According to r2SCAN+rVV10, WF6 adsorbed on zinc-blende ZnS(110), with one H2S for each top Zn, a third of them split into SH and H (coverage 0.82 per nm², intact) has a closest nonbonded contact between adsorbate W and surface S of 4.20 Å and a largest W-F bond length change upon adsorption of 0.017 Å.